RbTeSeO6 in Imma, same cell size and shape as CsTeSeO6
functional: PBE
mean distance to the closest neighbouring atom: 2.071 angstrom
average of the 6 shortest interatomic distances from the Rb site: 3.100 angstrom

Zn3HgSe4 in Cm, same cell size and shape as HgZn3S4
functional: PBEsol
remark: doubtful: the cells may differ in a second way, such as a distortion that only some of them made, so their differences needn't come from the stated change
mean distance to the closest neighbouring atom: 2.355 angstrom
average of the 4 shortest interatomic distances from the Se site: 2.396 angstrom

AlGa3O6 in Cm, +3% (001) biaxial strain, out-of-plane dimension fixed
functional: PBEsol
mean distance to the closest neighbouring atom: 1.885 angstrom
d_min(O–first shell): 1.854 angstrom
maximum first-shell O–neighbour separation r_max: 2.121 angstrom

thortveitite-type Mn2P2O7 in C2/m, +1% biaxial strain in the (100) plane, other dimensions held
functional: LDA
mean distance to the closest neighbouring atom: 1.643 angstrom
d_min(Mn–first shell): 2.102 angstrom
maximum first-shell Mn–neighbour separation r_max: 2.270 angstrom

molybdenum(IV) telluride, atomically thin sheet, biaxially strained in plane by +1%
functional: PBEsol
mean distance to the closest neighbouring atom: 2.707 angstrom
distance between the outermost atomic planes: 3.579 angstrom
d_min(Te–first shell): 2.707 angstrom
maximum first-shell Te–neighbour separation r_max: 2.707 angstrom

In2Ga2PSb3 in Amm2, +2.4% biaxial strain in the (001) plane, other dimensions held
functional: PBEsol
mean distance to the closest neighbouring atom: 2.625 angstrom
d_min(In–first shell): 2.682 angstrom
maximum first-shell In–neighbour separation r_max: 2.870 angstrom

Al2GaInP4 in Cm, -4.5% (001) biaxial strain, out-of-plane dimension fixed
functional: PBEsol
mean distance to the closest neighbouring atom: 2.307 angstrom
d_min(Ga–first shell): 2.274 angstrom
maximum first-shell Ga–neighbour separation r_max: 2.326 angstrom

Fe2Sr3O5Br2 in I4/mmm, +2.25% [001] uniaxial strain, lateral dimensions fixed
functional: PBE+D3(BJ)
mean distance to the closest neighbouring atom: 2.311 angstrom
d_min(Sr–first shell): 2.542 angstrom
maximum first-shell Sr–neighbour separation r_max: 2.877 angstrom

InAlS3 in P63/mmc, +1% uniaxial strain along [11-20], other dimensions held
functional: PBEsol
mean distance to the closest neighbouring atom: 2.420 angstrom
d_min(S–first shell): 2.281 angstrom
maximum first-shell S–neighbour separation r_max: 2.661 angstrom

Al2AsBi in R3m, same cell size and shape as Al2SbBi
functional: LDA
mean distance to the closest neighbouring atom: 2.614 angstrom
average of the 4 shortest interatomic distances from the As site: 2.619 angstrom

Hf2SSe3, atomically thin sheet
functional: PBE+D3(BJ)
mean distance to the closest neighbouring atom: 2.607 angstrom
distance between the outermost atomic planes: 9.203 angstrom
unit cell dimension a: 3.698 angstrom
b lattice parameter: 6.399 angstrom
average of the 6 shortest interatomic distances from the Hf site: 2.641 angstrom

SnSTe in P-6m2, same cell size and shape as ReSTe
functional: PBE+D3(BJ)
mean distance to the closest neighbouring atom: 2.779 angstrom
average of the 6 shortest interatomic distances from the Sn site: 2.802 angstrom

Ga4SeS3, sheet, +1.6% uniaxial strain in its plane, at right angles to a shortest lattice vector, other dimensions held
functional: r2SCAN
mean distance to the closest neighbouring atom: 2.361 angstrom
distance between the outermost atomic planes: 4.673 angstrom
d_min(S–first shell): 2.341 angstrom
maximum first-shell S–neighbour separation r_max: 2.368 angstrom

Ni2HfSb in P63/mmc, +3% (11-20) biaxial strain, out-of-plane dimension fixed
functional: PBE
mean distance to the closest neighbouring atom: 2.626 angstrom
d_min(Hf–first shell): 2.767 angstrom
maximum first-shell Hf–neighbour separation r_max: 3.311 angstrom

BiBa4As in Cmcm, +2.25% (100) biaxial strain, out-of-plane dimension fixed
functional: PBE
mean distance to the closest neighbouring atom: 3.555 angstrom
d_min(Ba–first shell): 3.492 angstrom
maximum first-shell Ba–neighbour separation r_max: 4.450 angstrom

PbGaAu2Li4 in R3m, -3% (10-10) biaxial strain, out-of-plane dimension fixed
functional: PBE
mean distance to the closest neighbouring atom: 2.635 angstrom
d_min(Ga–first shell): 2.574 angstrom
maximum first-shell Ga–neighbour separation r_max: 2.770 angstrom

AlInO3 in P63/mmc, same cell size and shape as InGaO3
functional: PBE
mean distance to the closest neighbouring atom: 2.000 angstrom
average of the 5 shortest interatomic distances from the Al site: 1.942 angstrom

AlGa3N4 in Pm, shear strain of +4.5% between the [010] and [001] directions
functional: PBEsol
mean distance to the closest neighbouring atom: 1.915 angstrom
d_min(N–first shell): 1.895 angstrom
maximum first-shell N–neighbour separation r_max: 1.961 angstrom

NaLiMn2O4 in P2/m, on the lattice of NaLiCo2O4
functional: PBE
mean distance to the closest neighbouring atom: 1.990 angstrom
average of the 6 shortest interatomic distances from the Mn site: 1.998 angstrom

In3AlO6 in R3, +1.6% (0001) biaxial strain, out-of-plane dimension fixed
functional: PBE
mean distance to the closest neighbouring atom: 2.042 angstrom
d_min(Al–first shell): 1.963 angstrom
maximum first-shell Al–neighbour separation r_max: 2.031 angstrom

Hf3S4Se2, atomically thin sheet, biaxially strained in plane by +0.75%
functional: r2SCAN
mean distance to the closest neighbouring atom: 2.570 angstrom
distance between the outermost atomic planes: 2.999 angstrom
d_min(S–first shell): 2.539 angstrom
maximum first-shell S–neighbour separation r_max: 2.560 angstrom

Ag5CuSn2 in Pm, +3% uniaxial strain along [100], other dimensions held
functional: PBE
mean distance to the closest neighbouring atom: 2.937 angstrom
d_min(Sn–first shell): 2.935 angstrom
maximum first-shell Sn–neighbour separation r_max: 3.114 angstrom

TiZr3N4 in R-3m, shear strain of +5.4% between the [1-100] and [0001] directions
functional: PBE
mean distance to the closest neighbouring atom: 2.217 angstrom
d_min(Zr–first shell): 2.246 angstrom
maximum first-shell Zr–neighbour separation r_max: 2.340 angstrom

Hf2SrBaO6 in P4/mmm, same cell size and shape as BaSrTi2O6
functional: PBE
mean distance to the closest neighbouring atom: 2.156 angstrom
average of the 6 shortest interatomic distances from the Hf site: 1.994 angstrom